First-principles data

A surface Zr atom (bonded to 4 O and 2 F, and to Cl of the adsorbate; 0.9 Å below the adsorbate-free surface's top heavy atom) beside reacted SiMe3Cl (split into C3H9Si (on O) and Cl (on Zr)) on monoclinic ZrO2(001) after fluorination, with 7.5 F atoms/nm² in bridge sites (coverage 0.93 × 10¹⁴ cm⁻²) was studied in HSE06 ΔSCF on r2SCAN+rVV10 geometries (remark: its lab check passed, but had no case like this; its calibration, in a metal, may not carry over; other products may be lower; less sure for a transition metal in a compound), where its core-level Zr 3d5/2 binding energy (from the vacuum level of the adsorbate-free surface, calibrated to one measured line) equals 188.32 eV.